First-principles data

- NF3 adsorbed on bare amorphous InGaZnO4, coverage 0.86 per nm², intact: r²SCAN+rVV10 (remark: one small patch, and a learned potential made the glass; at best metastable, as a reacted form is lower in r2SCAN+rVV10) shortest bond length between an N atom of the adsorbate and an Zn atom of the surface 2.34 Å, largest F-N bond length change, adsorbed minus free molecule -0.028 Å